Computed values

| Compound | Space group | Method | Result |
|---|---|---|---|
| orthorhombic TlSO₂Br | Pmmn, orthorhombic | r2SCAN+rVV10 | average Bader charge of Tl 0.80 e; average Bader charge of S 2.33 e; average Bader charge of Br -0.53 e; average Bader charge of O -1.30 e |
| Sc$_4$Pd$_2$AuIn | R$\bar{3}$m | r²SCAN | total DOS at the Fermi energy calculated with SOC 0.63 per eV per atom |
| Na$_{14}$LiBa$_{14}$N$_6$ | Fm$\bar{3}$m | r²SCAN | PDOS(E$_F$) of barium 5d orbitals per eV per atom of Ba 0.41; PDOS(E$_F$) of nitrogen 2p orbitals per eV per atom of N 0.12 |
| Pa3Sb4 | I-43d | r2SCAN+rVV10 | net magnetization 0.4 μB/atom |